Pb2SiGe2C (P3m1) by DFT-r2SCAN => crystal density 7.001 g/cm³, mean distance to the closest neighbouring atom 2.355 Å, cell parameter a 4.026 Å, unit cell dimension c 10.14 Å, mean separation ⟨d⟩ between germanium and its 4 closest neighbors 2.500 Å, mean separation ⟨d⟩ between carbon and its 4 closest neighbors 2.318 Å
BaSr2Pb3S6 (C2/m) by DFT-r2SCAN => crystal density 5.536 g/cm³, mean distance to the closest neighbouring atom 2.976 Å, cell parameter a 7.462 Å, b lattice parameter 12.91 Å, unit cell dimension c 7.439 Å, β (conventional cell) 109.5 deg
Hf3SnO8 (I-42m) by DFT-r2SCAN => crystal density 9.651 g/cm³, mean distance to the closest neighbouring atom 2.029 Å, cell parameter a 5.066 Å, unit cell dimension c 10.49 Å, mean separation ⟨d⟩ between hafnium and its 4 closest neighbors 2.082 Å, mean separation ⟨d⟩ between tin and its 4 closest neighbors 1.976 Å
rhombohedral cerium phosphide (Ce3P4) (#166) by DFT-PBEsol => crystal density 5.717 g/cm³, mean distance to the closest neighbouring atom 2.766 Å, cell parameter a 4.542 Å, unit cell dimension c 26.54 Å, mean radius of the first coordination shell around the cerium site 2.862 Å